Simulation summary

Compound	Method	Remark	Result
YSi on CdZnTe2(110)	r²SCAN with HSE06 band edges	this method failed a lab check: a barrier's change between two contacts on one III–V crystal; this method failed a lab check: a barrier's change between two nitrides or other such compounds on Si or Ge	n-type Schottky barrier 0.234 eV; p-type Schottky barrier 1.24 eV
CaZrO₃ (001) contacted by Ta (110)	r²SCAN+rVV10 with HSE06 band edges	this method failed a lab check: a barrier's change between two metals on one substrate	n-type Schottky barrier 1.54 eV; p-type Schottky barrier 4.10 eV
BaAgP (101̄0) contacted by TiAl (110)	r²SCAN+rVV10 with HSE06 band edges	this method failed a lab check: a barrier's change between two metals on one substrate	n-type Schottky barrier 0.687 eV; p-type Schottky barrier 0.0475 eV
AlGaN₂ (100) [wurtzite (11-20)] contacted by TiSi₂ (010) [Fddd]	r²SCAN+rVV10 with HSE06 band edges	this method failed a lab check: a barrier's change between two metals on one substrate	n-type Schottky barrier 1.82 eV; p-type Schottky barrier 2.57 eV
ZnSnO₃ (112̄0) contacted by Al (100)	r²SCAN+rVV10 with HSE06 band edges	this method failed a lab check: a barrier's change between two metals on one substrate	n-type Schottky barrier -0.182 eV; p-type Schottky barrier 3.33 eV
Fm-3m Cu(111) on Cmc21 Al4CO4(110)	r²SCAN+rVV10 with HSE06 band edges	this method failed a lab check: a barrier's change between two metals on one substrate	n-type Schottky barrier 2.59 eV; p-type Schottky barrier 2.61 eV
SrTiO₃ (100) contacted by Co₂FeAl (110), fit 3	r²SCAN+rVV10 with HSE06 band edges	this method failed a lab check: a barrier's change between two metals on one substrate	n-type Schottky barrier 0.366 eV; p-type Schottky barrier 2.97 eV
P63/mmc C(0001) on R-3m RbLaO2(0001)	r²SCAN+rVV10 with HSE06 band edges	this method failed a lab check: a barrier's change between two metals on one substrate	n-type Schottky barrier 4.01 eV; p-type Schottky barrier 0.733 eV
InSe (0001) [P6̄m2] contacted by Cu₃Ge (001)	r²SCAN+rVV10 with HSE06 band edges	this method failed a lab check: a barrier's change between two metals on one substrate	n-type Schottky barrier -0.227 eV; p-type Schottky barrier 1.33 eV
hexagonal CdSe (112̄0) contacted by Fe (110)	r²SCAN+rVV10 with HSE06 band edges	this method failed a lab check: a barrier's change between two metals on one substrate	n-type Schottky barrier -0.268 eV; p-type Schottky barrier 1.73 eV
KZnF₃ (100) contacted by Ni₃Si (100), fit 2	r²SCAN+rVV10 with HSE06 band edges	this method failed a lab check: a barrier's change between two metals on one substrate	n-type Schottky barrier 2.31 eV; p-type Schottky barrier 4.06 eV
Fm-3m Ag(111) on R-3m RbLaS2(0001)	r²SCAN+rVV10 with HSE06 band edges	this method failed a lab check: a barrier's change between two metals on one substrate	n-type Schottky barrier 3.07 eV; p-type Schottky barrier 0.355 eV
Co(0001) on AlF3(11−20) (rhombohedral trifluoride structure)	r²SCAN+rVV10 with HSE06 band edges	-	n-type Schottky barrier 2.00 eV
TiSi₂/InP (110) Schottky junction	r²SCAN with HSE06 band edges	this method failed a lab check: a barrier's change between two contacts on one III–V crystal; this method failed a lab check: a barrier's change between two nitrides or other such compounds on Si or Ge	n-type Schottky barrier 0.225 eV; p-type Schottky barrier 1.11 eV
Ba₂HfS₄ (001) contacted by K (100)	r²SCAN+rVV10 with HSE06 band edges	this method failed a lab check: a barrier's change between two metals on one substrate	n-type Schottky barrier -0.448 eV; p-type Schottky barrier 2.07 eV
Y₂SiO₅ (111̄) contacted by ZrSi₂ (021), fit 2	r²SCAN+rVV10 with HSE06 band edges	this method failed a lab check: a barrier's change between two metals on one substrate	n-type Schottky barrier 2.56 eV; p-type Schottky barrier 4.00 eV